DFT results

CdHgS2 (space group C2) / DFT (LDA) (remark: doubtful: it includes the strain energy of another functional's geometry) / energy of mixing from HgS and CdS in the P3221 structure 9.183 meV/atom
Cd5HgS6 (space group P1) / DFT (LDA) (remark: doubtful: it includes the strain energy of another functional's geometry) / energy of mixing from HgS and CdS in the P3221 structure 4.106 meV/atom